## transition state for conversion of TaBr₄I and HI into TaBr₃I₂ and HBr by homogeneous vapor-phase protonolysis, S = 0 pathway
ωB97X-D3(BJ) results
r_Ta–Br (breaking bond): 2.70 Å
MBO(Ta–Br) for the breaking bond: 0.66
r_H–I (breaking bond): 1.84 Å
MBO(H–I) for the breaking bond: 0.51
length of the forming Ta–I bond: 2.90 Å
Mayer bond order of the incipient Ta···I bond: 0.66